Within r2SCAN+SOC, BaRh2B2 (I4/mmm) is found to have a near-Fermi-level density of states (DOS, window half-width ≈ 0.4 eV) of 0.264 states/eV per atom.
Within GGA-PBEsol, the (010) surface of VNbO4 (Pbcn) (11.5 Å film) (remark: doubtful: this method may have relaxed the cell to another structure than the given one) is found to have an E_surf of 1.67 J/m^2.